| crystal | space group | method | result |
|---|---|---|---|
| NiPdCuGa | I-4m2 | r²SCAN | ρλ along the worst axis 13.7 ×10⁻¹⁶ Ω m² |
| Mn3O2F4 | C2 | r2SCAN+U | volume 11.7 Å³ per atom |